HgInN3O6 (R3, #146) / HSE06 / electron band mass 0.46 m_e